Simulation summary

RhAl [Pm-3m], 0.2 at.% excess Al / PBEsol + transition-state theory with r2SCAN vibrations (remark: the same calculation in r2SCAN missed its lab check on diffusion in compounds; a lower path may exist) / activation energy for net-transport (not tracer) diffusion of Rh at 300 °C 3.52 eV / lg D of Rh at 100 °C, mass-transport diffusivity rather than tracer diffusivity, D in cm² s⁻¹ -49.8 / lg D of Rh at 300 °C, mass-transport diffusivity rather than tracer diffusivity, D in cm² s⁻¹ -33.2 / lg D of Rh at 400 °C, mass-transport diffusivity rather than tracer diffusivity, D in cm² s⁻¹ -28.6
the reaction AlCl3* → AlCl2* + Cl* on Al/Ir-terminated IrAl(110) / harmonic transition-state theory on optB88-vdW//rev-vdW-DF2 (remark: the same calculation in rev-vdW-DF2 missed its lab check on barriers; the saddle is mainly another motion than the bond's breaking) / log₁₀ of the forward rate constant kf (s⁻¹) at 200 °C 9.3 / log₁₀ of the forward rate constant kf (s⁻¹) at 300 °C 9.9 / log₁₀ of the forward rate constant kf (s⁻¹) at 400 °C 10.3 / log10 kb (s⁻¹ per site, unit coverages) at 300 °C 9.5 / log₁₀ of the surface reaction probability per collision from the gas phase at 300 °C 0.0
gas-phase dissociative ionization e⁻ + (SiMe2OMe)2O → CH3Si(O)(CH3)OCH3⁺ (rearranged) + SiMe2(OMe) + 2 e⁻, parent molecule: 1,3-dimethoxytetramethyldisiloxane / ωB97M-V//ωB97X-D3(BJ) (remark: not checked against measurements) / minimum energy thermochemically required for the reaction at 0 K 12.08 eV
sphalerite-structure Al₀.₆₇Sc₀.₃₃N:La (4.17 at.% of cations), cell and ions relaxed to zero stress, single Al₃₀Sc₁₆La₂N₄₈ SQS cell / DFT (PBEsol) (remark: not checked against measurements) / lattice parameter a 4.579 Å
InP (F-43m) with S on 3.7% of the P sites (7.3×10²⁰ cm⁻³), periodic array of neutral dopants, at the undoped r2SCAN+rVV10 lattice, no spin-orbit coupling / r2SCAN meta-GGA (remark: not checked against measurements) / scattering potential of the dopant for conduction electrons (product of cell volume and r.m.s. matrix element, wave vector change 0.62 Å⁻¹, 0.83 eV from the band edge) 120 eV Å³
bare monoclinic HfO₂(-111), reaction SiMe2(NMe2)2 → SiMe2(NMe2)* + NMe2* (dissociative adsorption), A = 1.31 nm² per surface cell / rev-vdW-DF2//r2SCAN+rVV10 (remark: not checked against measurements) / adsorption energy before reaction, E(adsorbed) − E(separated) -1.60 eV / product energy referenced to the separated reactants -1.51 eV / best-site reaction energy, separated reactants to product (best of the sites found) -2.17 eV
bare Ru(0001) surface, reaction Ru(PhEt)(Et-chd) → Ru(PhEt)* + Et-chd* (Ru(PhEt)(Et-chd) = (1-ethyl-1,4-cyclohexadiene)(ethylbenzene)ruthenium) at a full inhibitor layer of acetylacetone (enol) (bound by Hacac → C5H7O2* + ½ H2; 2.5 per nm²), surface cell area 1.57 nm², p = 10 Pa / transition-state theory on r2SCAN+rVV10 (remark: not checked against measurements; from a constrained structure, not a true saddle; the final products' energy is unknown; the inhibitors move aside, over an unknown barrier; with estimated vibrations) / log10 of the site-normalised net rate (s⁻¹) at 150 °C, parallel reactions not considered -36.8 / log10 of the site-normalised net rate (s⁻¹) at 250 °C, parallel reactions not considered -29.8 / log10 of the site-normalised net rate (s⁻¹) at 350 °C, parallel reactions not considered -25.0
a shorted capacitor of wurtzite GaN (0001) between Ni(111) electrodes, 8 cation planes thick, fcc Ni strained to fit the film, abrupt single-domain model, planes counted from the interface that the polarization points away from / r2SCAN+rVV10 (remark: not checked against measurements) / local density of states at the Fermi energy in cation plane 7 0.018 per eV per cation / local density of states at the Fermi energy in cation plane 8 0.046 per eV per cation